compound, symmetry, case, functional, remark, result
SrPr4Sn15, P4/mmm, O_i, r²SCAN, sensitive to the k-mesh, interstitial oxygen binding energy 2.41 eV
LaVO4, P21/c, -, HSE06, -, calculated Eg (direct) 5.26 eV